{"formula": "Zr4Cu3Zn intermetallic", "sg": "P4/mmm", "xc": "r²SCAN", "formation energy [eV/atom]": -0.15}
{"formula": "sodium cobalt manganese oxide (Na2Co2MnO6)", "sg": "C2/m", "xc": "r2SCAN+U", "formation energy [eV/atom]": -1.68}
{"formula": "Sr4N2AtBr", "sg": "R-3m", "xc": "r2SCAN+rVV10", "formation energy [eV/atom]": -1.39}
{"formula": "Ag2OF3", "sg": "P-1", "xc": "r2SCAN+rVV10", "formation energy [eV/atom]": -1.04}
{"formula": "La2PdAg intermetallic", "sg": "P2_1/m", "xc": "r²SCAN", "formation energy [eV/atom]": -0.55}
{"formula": "C30H22Cl2CuN2O12", "sg": "P-1", "xc": "r2SCAN+rVV10", "formation energy [eV/atom]": -0.14}
{"formula": "C10H10Br2O2", "sg": "Cc", "xc": "r2SCAN+rVV10", "formation energy [eV/atom]": -0.15}
{"formula": "ScCoGa5 intermetallic", "sg": "P4/mmm", "xc": "r²SCAN", "formation energy [eV/atom]": -0.44}